First-principles data

Q: What does LAK on r2SCAN geometries give for an O atom (bonded to 2 In, 1 Ga and 1 Zn; 3.66 Å from the defect) at an O vacancy holding one H (charge -1; as H on metal; the missing O was bonded to 2 In, 1 Ga and 1 Zn; nearest metals Zn at 2.0 Å, In at 2.2 Å, In at 2.3 Å, Ga at 2.5 Å and Ga at 3.3 Å) in non-crystalline In–Ga–Zn oxide with [In]:[Ga]:[Zn] = 4:1:1 (remark: such values missed their lab check; a learned potential made the glass; it may ionize in a larger cell; metals trap two of the electrons, and in HSE06 such forms are almost never as stable as charge +1)?
A: The ¹⁷O quadrupolar coupling constant C_Q is -1.80 MHz.

Task: estimate the DD-PBE0 on HSE06 geometries result for the Cl–Nb complex (Cl_{O}–Nb_{Zr}) in baddeleyite (zirconium dioxide) (charge -1, spin 1/2, on the O site with 3 Zr at a mean 2.09 Å, about C1 symmetry, nucleus: Nb with 6 O at 2.12 to 2.34 Å and 1 Cl at 2.39 Å, part of the defect and with the most spin) (remark: transition-metal guests' couplings missed their lab check; the orbital term is left out, and may be large).
Answer: anisotropic hyperfine constant b of ⁹³Nb (A∥ = a + 2b) -73.3 MHz